Computed values

Crystal  Space group  Functional  TD-DFT reflectivity R at λ = 58.4 nm [%]  TD-DFT reflectivity R at λ = 30.4 nm [%]  Attenuation length at a wavelength of 58.4 nm from time-dependent DFT [nm]  Attenuation length at a wavelength of 30.4 nm from time-dependent DFT [nm]
NaY2RuO6  P21/c  r²SCAN  6.5  2.57  9.1  11.3
MnMoZr  Cmcm  r²SCAN  10.0  2.08  12.5  9.0